{"formula": "orthorhombic HfZr5Ti4Si6", "sg": "Amm2, #38", "xc": "DFT (PBE)", "electronic density of states near the Fermi level (within about 0.4 eV) [states/eV per atom]": 0.598}
{"formula": "orthorhombic Hf3Co4Ni2Si6", "sg": "F222, #22", "xc": "revTPSS", "electronic density of states near the Fermi level (within about 0.4 eV) [states/eV per atom]": 0.612}
{"formula": "trigonal TaSi5C5Sn", "sg": "P3, #143", "case": "+1.5% uniaxial strain along [11-20]", "xc": "DFT (PBEsol)", "electronic density of states near the Fermi level (within about 0.4 eV) [states/eV per atom]": 0.227}
{"formula": "orthorhombic TaV3O8", "sg": "Cmmm, #65", "case": "-0.8% biaxial strain in the (100) plane", "xc": "DFT (PBE)", "remark": "doubtful: the average over energy may be far from the value at the Fermi level itself, and can even change the other way", "electronic density of states near the Fermi level (within about 0.4 eV) [states/eV per atom]": 0.391, "spin polarization P close to the Fermi level [%]": 94.76}
{"formula": "monoclinic VMoGe4", "sg": "P21/m, #11", "xc": "r2SCAN meta-GGA", "electronic density of states near the Fermi level (within about 0.4 eV) [states/eV per atom]": 0.408}
{"formula": "orthorhombic La4BiSb", "sg": "Cmcm, #63", "xc": "DFT (PBE)", "electronic density of states near the Fermi level (within about 0.4 eV) [states/eV per atom]": 1.202, "energy difference ΔE with respect to the I4mm ordered configuration [meV atom⁻¹]": 2.019}
{"formula": "MgCo3Ni3Sn6", "sg": "Cmm2", "case": "-0.8% biaxial strain in the (001) plane", "xc": "DFT (PBE)", "electronic density of states near the Fermi level (within about 0.4 eV) [states/eV per atom]": 0.577, "spin polarization P close to the Fermi level [%]": -6.71, "largest local magnetic moment (spin contribution) [Bohr magnetons]": 0.622}
{"formula": "HfWO4", "sg": "Pc", "xc": "DFT (PBE)", "electronic density of states near the Fermi level (within about 0.4 eV) [states/eV per atom]": 0.338}
{"formula": "monoclinic W3MoTe8", "sg": "Pm, #6", "case": "at 2 GPa", "xc": "PBE+D3(BJ)", "electronic density of states near the Fermi level (within about 0.4 eV) [states/eV per atom]": 0.312}
{"formula": "orthorhombic SnTeO5", "sg": "Amm2, #38", "xc": "DFT (PBEsol)", "remark": "doubtful", "electronic density of states near the Fermi level (within about 0.4 eV) [states/eV per atom]": 0.132}
{"formula": "orthorhombic Ag3CuIn8", "sg": "C222, #21", "xc": "DFT (PBE)", "electronic density of states near the Fermi level (within about 0.4 eV) [states/eV per atom]": 0.402}
{"formula": "tetragonal Ta5Nb2Ru7", "sg": "P4/mmm, #123", "case": "+1.5% biaxial strain in the (001) plane", "xc": "DFT (PBEsol)", "electronic density of states near the Fermi level (within about 0.4 eV) [states/eV per atom]": 0.908, "average of the two in-plane principal stresses (tension taken as positive) [GPa]": 4.497}